r2SCAN meta-GGA run on Cl_W substitutional defect at the (114) symmetric [11̄0]-tilt grain boundary in C11b WSi₂, solute coverage of one atom per 0.82 nm² (remark: not checked against measurements; the solute relaxes over 1 Å off that site) finished: impurity segregation energy at the most favourable site with respect to a substitutional lattice site in bulk WSi₂ (negative = exothermic) = -2.35 eV